First-principles data

* CoCu3 intermetallic (R-3m): EAM (force field) V/N 11.7 Å3/atom
* chromium sulfide (CrS2) (Fd-3m), ferromagnetic: PBEsol V/N 16.8 Å3/atom